LDA predicts that a sheet of CdI2-type GeI2 (P-3m1) (4 layers) has an ionization potential (IP) of 6.13 eV.

PBE predicts that a nanosheet of HfZr$_{2}$SeS$_{5}$ (remark: doubtful: it includes the strain energy of another functional's geometry) has an E$_{f}$ of -1.52 eV atom⁻¹.

PBEsol gives the (11$\bar{2}$0) hexagonal La$_{2}$O$_{3}$ surface (#164) (thickness t = 9.8 Å) an ionization potential (IP) of 3.91 eV.

WC gives the (110) beta1-NiZn surface (thickness t = 7.7 Å) a work function φ of 4.42 eV.